DFT results

With DFT-HSE06, we obtain for Sr5CaO6 [No. 12] a computed electronic band gap of 4.84 eV.
With DFT-HSE06, we obtain for MnCr3Se8 [No. 166] a computed electronic band gap of 0.00 eV.
With DFT-r2SCAN, we obtain for KTl2TmF6 [No. 14] (remark: 4f levels left out) a computed electronic band gap of 5.02 eV.
With DFT-r2SCAN, we obtain for CdBeSe2 [No. 31] a computed electronic band gap of 1.93 eV.